Computed values

| compound | space group | case | theory | electron work function [eV] | measured |
|---|---|---|---|---|---|
| D88 Zr5Si3(10-12) surface | - | - | PBEsol | 3.84 | - |
| hafnium zirconium copper silicide (HfZrCuSi4) | Cmcm | (131)-oriented surface | r2SCAN | 4.44 | - |
| Ti4In2CN | P-3m1 | (10-10) surface | r2SCAN | 3.97 | - |
| La2Rh2Cd | P4/mbm | (211) surface | LDA | 3.41 | - |
| tungsten osmium boride (W2OsB2) | Pnnm | (031)-oriented surface | r2SCAN | 4.94 | - |
| hexagonal NbB2(11-22) surface | - | - | r2SCAN | 4.32 | NbB2 (P6/mmm): work function 4.07 eV (298 K) |
| Au-In compound AuIn3 | P4_2/n | (100)-oriented surface | r2SCAN | 4.06 | - |
| MoNiP2 | P63/mmc | (10-10) surface, no spin | r2SCAN | 5.00 | - |
| Nb2CP | P63/mmc | (10-12) surface | r2SCAN | 3.50 | - |
| Ba-Pd-Zn compound Ba3PdZn2 | Pnma | (100)-oriented surface | r2SCAN | 2.46 | - |
| bcc Fe(211) surface | Im-3m | - | r2SCAN | 4.03 | Fe (bcc, Im-3m): work function 4.6 eV |
| FeNi3Be2 | P4/mmm | (103) surface | r2SCAN | 5.05 | - |